First-principles data

crystal; system; functional; remark; initial-state O 1s core-level binding energy shift relative to the O average in the defect-free film [eV]; initial-state ΔBE(O 1s) vs. the same atom without the defect [eV]
InGaZnO4 (amorphous, low density, 5.24 g/cm³); "O atom (bonded to 1 In and 3 Zn; 3.75 Å from the defect) at an O vacancy (charge 0; the missing O was bonded to 1 In, 1 Ga and 1 Zn; nearest metals Ga at 1.5 Å, In at 1.9 Å, Zn at 3.0 Å, Zn at 3.4 Å and Zn at 3.7 Å)"; r2SCAN; "not checked against measurements; a learned potential made the glass; with the core hole its sign may differ"; 0.10; 0.00